First-principles data

Calculations on C₆CuF₅ (Cmcm, #63) with r2SCAN+D3(BJ) yield a formation enthalpy of -0.67 eV/atom.
With HSE06, we obtain for Cd₅S₅TeZn (P3m1, #156) an electron effective mass of 0.16 mₑ.
With PET-MAD-S 1.6+D3(BJ) (machine-learned potential), we obtain for BeF₆GeKNa (R3, #146) a bulk modulus B_0 of 24 GPa.
With r2SCAN, we obtain for C₁₆H₁₆N₂O₄ (P1̄, #2) (remark: doubtful) a reciprocal of the direction-averaged inverse hole effective mass of 2.739 mₑ.
Calculations on Co₂Fe₇ (P3̄m1, #164) with SevenNet-l3i5 (machine-learned potential) yield a volume per atom of 11.7 A^3/atom.
With PBEsol, we obtain for Ba2Al3InO8 (P3) (remark: without LO-TO splitting) a maximum zone-center phonon frequency (no LO-TO splitting) of 949 cm^-1.
With PBEsol, we obtain for O₄SbYb (I4₁/amd, #141) (remark: 4f levels left out) a reciprocal of the direction-averaged inverse hole effective mass of 1.683 mₑ, an arithmetic mean of the Voigt and Reuss shear moduli of 48.36 GPa, a VRH-averaged elastic modulus E of 130.4 GPa, an elastic constant C11 of 236.3 GPa and an elastic constant C12 of 63.75 GPa.
Calculations on H₆Mg₂Ru (Fm3̄m, #225) (-2% uniaxial strain along [111]) with B1WC yield a calculated band-gap energy of 4.40 eV.
Calculations on Mo₅V₃ (Cmmm, #65) with r2SCAN (remark: doubtful: it includes the strain energy of another functional's geometry) yield a formation enthalpy of -0.12 eV/atom.
Calculations on CrPt₁₂Zn₃ (P4/mmm, #123) (-1% biaxial strain in the (001) plane) with HSE06 yield a net magnetic moment μ of 0.15 Bohr magnetons per atom.
With PET-MAD-S 1.6 (machine-learned potential), we obtain for Cu₂GeTe₄Zn (Ama2, #40) (+1.5% uniaxial strain along [010]) a volume per atom of 27.4 A^3/atom.
Calculations on Co₇Pd₂Y₃ (R3̄m, #166) with SevenNet-0 (machine-learned potential) yield an elastic constant C44 of 32.55 GPa, a Voigt-Reuss-Hill Poisson ratio ν_VRH of 0.354, a polycrystalline longitudinal sound velocity of 4.509 km s⁻¹, a transverse wave speed c_T in a polycrystalline solid of 2.143 km s⁻¹ and a θ_D^el of 291.0 K.
With BEEF-vdW, we obtain for Sr2Ag2PSb (P-6m2) an electronic density of states near the Fermi level (within about 0.2 eV) of 0.040 states/eV per atom.
Calculations on GeLi₂RaSe₄ (I4̄2m, #121) (-1.6% uniaxial strain along [100]) with SOGGA yield an electron effective mass of 0.38 mₑ.
With RS-DDH, we obtain for C₁₃H₁₂N₂O₂ (P1̄, #2) (+0.8% biaxial strain in the (001) plane) a calculated band-gap energy of 5.35 eV.
With HSE06, we obtain for LaPt4Ag (F-43m) a bulk modulus B_0 of 168 GPa.
Calculations on ordered Cd₀.₂Zn₀.₈O (I4/mmm, #139) (+1% biaxial strain in the (001) plane) with r2SCAN yield a strain energy per atom of 1.275 meV atom⁻¹ and a half-trace of the in-plane stress tensor (compression negative) of 1.888 GPa.
Calculations on Co₄Mn₃Si (I4/mmm, #139) with r2SCAN+rVV10 yield a calculated band-gap energy of 0.00 eV.
Calculations on SnMgSe2 (Pmc21) (on the lattice of PbMgSe2) with GLLB-SC yield a calculated direct gap E_g,dir of 2.779 eV.
Calculations on Mo₆Ta₂W (C2/m, #12) (-2% uniaxial strain along [001]) with HSE06 yield a calculated band-gap energy of 0.00 eV.
Calculations on C₃TaTiV (Imm2, #44) with PBEsol yield a volume per atom of 9.9 A^3/atom.
Calculations on r-BN with optB88-vdW yield an electron effective mass of 0.52 mₑ.
With PBEsol, we obtain for Ga₆Ti₅ (Cmmm, #65) an electronic density of states near the Fermi level (within about 0.4 eV) of 0.687 states/eV per atom.
Calculations on As₂CdSn₂ (R3̄m, #166) with PBEsol yield an electronic density of states near the Fermi level (within about 0.2 eV) of 0.282 states/eV per atom.